DFT results

aqueous [Pb(C3H2O4)(H2O)3], seesaw, singlet, ligand bound by 1 carboxyl O; ligand, in any protonation state: malonate / B3LYP-D4/C-PCM with 12 explicit outer waters / Pb–O(ligand carboxyl) bond distance (mean): 2.400 angstrom / mean Pb–O(H2O) bond length: 2.533 angstrom / number of hydrogen bonds accepted from the solute by outer-shell water molecules: 4 / number of hydrogen bonds accepted from outer-sphere water molecules: 7